1. SrPd2As2P2 [Immm]: hybrid DFT (HSE06) (remark: doubtful: the cell and its end members may not have kept one structure) E_mix (ref. SrPd2P4 and SrPd2As4, both I4/mmm) 27.25 meV per atom